low-density amorphous structure of InGaZnO4 at 5.24 grams per cubic centimetre, Zn atom (neighbours O at 1.87, 1.91 and 1.99 Å; H at 1.74 Å; nearest metal Ga at 2.84 Å; 1.74 Å from the defect) at interstitial H (charge 0; as H on metal; nearest metals Zn at 1.7 Å, Zn at 1.8 Å, In at 3.0 Å, Zn at 3.1 Å and Ga at 3.5 Å) by HSE06 on r²SCAN geometries (remark: a learned potential made the glass; the structure isn't a minimum in HSE06; the isotropic part lacks core polarization; this form is never the stable one in HSE06) => ⁶⁷Zn isotropic hf coupling -18.3 MHz, ⁶⁷Zn hyperfine tensor eigenvalue closest to zero 6.2 MHz, ⁶⁷Zn hyperfine tensor eigenvalue of second-largest magnitude -26.8 MHz, zinc-67 principal hyperfine parameter A of largest magnitude -34.2 MHz
amorphous SiO2 with an OH density of 4.1 per nm², holding the product of O-H* + MoCl5 → O-MoCl4* + HCl, reaction MoCl4* + H2 → MoHCl3* + HCl, 1.45 nm² slab cell, gas phase at 10 Pa by transition-state theory on HSE06-D3(BJ)//r²SCAN+rVV10 (remark: not checked against measurements; from a constrained structure, not a true saddle; one patch of a glass that a learned potential made; the precursor's own reaction is doubtful; the slab has a lower form; with estimated vibrations) => lg of the reactive collision probability at the surface at 250 °C -8.3
Si(100)(2×1)-H, one H atop each dimer atom, etch step (*Si)SiF3 + HF(g) + NH3(g) → *SiH + NH3(g) + SiF4(g) (HF breaking the last Si-Si back bond, with NH3 as the proton's relay; once the site has reacted with 2 HF), A = 1.18 nm² per surface cell by r²SCAN+rVV10 => product-state length of the new Si-H bond 1.48 angstrom
monoclinic HfO2 [P21/c], Mg on Hf's site next to interstitial H, charge 0, spin 1/2, about C1 symmetry, nucleus: O with 2 Hf at 2.06 to 2.10 Å and 1 O at 2.34 Å, with the most spin by DFT-HSE06 (remark: this charge is never the stable one) => ¹⁷O principal hyperfine coupling constant (smallest in magnitude) 62.1 MHz, principal component of A(¹⁷O) with the second-largest magnitude 64.0 MHz, ¹⁷O A-tensor eigenvalue of largest magnitude -263 MHz, core spin-polarisation contribution to A_iso(¹⁷O) 93.1 MHz
a single W adatom on Ru(0001) with Co in a quarter of its top layer by transition-state theory on RPBE with PBEsol's prefactor (remark: not checked against measurements; the added element's arrangement is assumed) => hop frequency per pathway in the easiest direction at 25 °C 1.1 s⁻¹, hop frequency per pathway in the easiest direction at 100 °C 320 s⁻¹, hop frequency per pathway in the easiest direction at 250 °C 220000 s⁻¹, hop frequency per pathway in the easiest direction at 400 °C 8e+06 s⁻¹